Simulation summary

## RbInAl2 [C2]
r2SCAN results
net moment: 0.00 μB per atom